Calculated properties

We ran r²SCAN on a neutral interstitial C atom in Au4Ge3Sr2Zn [P-4m2] (periodic cell with 30 atoms) and found that its density of states within about 0.4 eV of the Fermi level is 0.368 states/eV per atom. When a neutral La interstitial in Mg2LaZn4 [I4/mmm] (28-atom cell) is calculated with HSE, the density of states within about 0.4 eV of the Fermi level is 0.386 states/eV per atom. We ran LDA on an Au-on-Ru substitution (site 3 of 3) in Mo2Ru5 [R-3m] (20% Au doping) and found that its density of states within about 0.4 eV of the Fermi level is 0.956 states/eV per atom. When Ga4PtRh3Sr2 [P-4m2] is calculated with r²SCAN, the density of states within about 0.4 eV of the Fermi level is 0.382 states/eV per atom. We ran WC on CoMo5Ta6 [Immm] and found that its density of states within about 0.4 eV of the Fermi level is 0.648 states/eV per atom. We ran r2SCAN+SOC on a Bi-on-Si substitution in Mn5Si3-type Si3Y5 (1 in every 12 substituted) and found that its density of states within about 0.4 eV of the Fermi level is 0.573 states/eV per atom. When a Cr-on-In substitution in In2Pt [Fm-3m] (1 in every 16 substituted) is calculated with GGA-PBEsol (remark: doubtful: a missing or small moment may come from starting with too little spin, or none), the density of states within about 0.4 eV of the Fermi level is 0.562 states/eV per atom. When Mo2SSeTe2 [Pm] is calculated with revTPSS, the density of states within about 0.4 eV of the Fermi level is 0.343 states/eV per atom. We ran LDA on AgPSe [Pnma] and found that its density of states within about 0.4 eV of the Fermi level is 0.152 states/eV per atom. We ran rMS-RPBEl on a neutral Ca interstitial in SrCa3Au4 [P4/mmm] (32-atom cell) and found that its density of states within about 0.4 eV of the Fermi level is 0.602 states/eV per atom. We ran optB86b-vdW on CdGe2Mn2Re [Cccm] and found that its density of states within about 0.4 eV of the Fermi level is 0.831 states/eV per atom, its spin polarisation near the Fermi level is -9.81 % and its largest spin moment on one atom is 2.895 μB. When a Ga-on-Zn substitution in Cu2Sc3Zn3 [P-62m] (1 in every 9 substituted) is calculated with r²SCAN, the density of states within about 0.4 eV of the Fermi level is 0.723 states/eV per atom.